Simulation summary

According to r2SCAN meta-GGA, a free-standing 2D crystal of Re1 Se4 W1 has an electron work function of 4.28 eV.
According to r2SCAN meta-GGA, a free-standing 2D crystal of Nb1 S2 (+1.5% biaxial strain in its plane) has an electron work function of 6.23 eV.
At the DFT-LDA level, a free-standing 2D crystal of Cu1 F2 (on the lattice of AgF2) shows an electron work function of 7.61 eV.
At the rev-vdW-DF2 level, a free-standing 2D crystal of Nb1 S4 Se4 Ta1 Zr2 (-0.75% biaxial strain in its plane) (remark: doubtful) shows an electron work function of 5.50 eV.
At the DFT (PBE) level, a free-standing 2D crystal of Te2 Zr1 (+1% uniaxial strain along a shortest lattice vector) shows an electron work function of 4.89 eV.
According to DFT (PBEsol), a free-standing 2D crystal of Br2 Co1 O2 Ti1 (remark: doubtful) has an electron work function of 5.73 eV.
At the DFT (PBE) level, a free-standing 2D crystal of In1 Sb1 Te3 (+3% biaxial strain in its plane) shows an electron work function of 5.14 eV.
According to rev-vdW-DF2, a free-standing 2D crystal of S1 Sn2 Te7 W2 has an electron work function of 4.86 eV.